Al(CH$_{3}$)$_{2}$Cl(ads) → Al(CH$_{3}$)Cl(ads) + CH$_{3}$(ads) on Al$_{3}$Ti(110) (Al termination, F precoverage 15.0 nm⁻²), A = 1.4 nm²; rev-vdW-DF2 (remark: the layer has a lower arrangement that the search missed; the barrier may be too high, as the path starts above the reactants' lowest state; the surface itself rearranges; the layer rearranges into a higher form than its reference, and a lower one may exist; may include a further rebuilding of the surface); Al-C distance in the transition state (breaking bond) 2.88 Å; magnitude of the transition state's imaginary frequency (rigid slab) 69 cm-1; net Bader charge on the adsorbate in the transition state 0.19 e; zero-point correction to the forward barrier 0.00 eV
Al(CH$_{3}$)* dissociation to Al* + CH$_{3}$* on the Al-terminated (10$\bar{1}$1) surface of Ni$_{2}$Al$_{3}$; rev-vdW-DF2 (remark: the barrier may be too low, as DFT didn't follow the whole path); Al-C distance in the transition state (breaking bond) 2.46 Å; magnitude of the transition state's imaginary frequency (rigid slab) 33 cm-1; net Bader charge on the adsorbate in the transition state -0.61 e; zero-point correction to the forward barrier -0.04 eV
reaction Al(CH3CH(CH2)CH3)(MeCp)* → Al(MeCp)* + CH3CH(CH2)CH3* on Al-terminated D023-ZrAl3(110); rev-vdW-DF2 (remark: the saddle has no imaginary mode on a rigid slab); Al-C distance in the transition state (breaking bond) 2.37 Å; net Bader charge on the adsorbate in the transition state -0.80 e; zero-point correction to the forward barrier -0.01 eV
the reaction AlCpCl* → AlCl* + (Cp)* on Al/Ru-terminated RuAl(110); rev-vdW-DF2; Al-C distance in the transition state (breaking bond) 2.71 Å; magnitude of the transition state's imaginary frequency (rigid slab) 135 cm-1; net Bader charge on the adsorbate in the transition state 0.17 e; zero-point correction to the forward barrier -0.02 eV
the reaction Al(CH3)3* → Al(CH3)2* + CH3* on Al/Rh-terminated RhAl(110) precovered with 3.0 CH2CHCH2 per nm², 1.01 nm² cell; rev-vdW-DF2 (remark: the barrier may be too high, as the path starts above the reactants' lowest state; the saddle has no imaginary mode on a rigid slab; the layer rearranges into a higher form than its reference, and a lower one may exist); Al-C distance in the transition state (breaking bond) 3.26 Å; net Bader charge on the adsorbate in the transition state -0.08 e; zero-point correction to the forward barrier -0.07 eV